First-principles data

MACE-MPA-0 (machine-learned potential) predicts that PdTa₂S₄TeSe [Cm, No. 8] (remark: doubtful: it includes the strain energy of another functional's geometry) has a ΔE_mix vs. C2/m PdTa₂S₄Se₂ and C2/m PdTa₂S₄Te₂ of -2.191 meV atom⁻¹.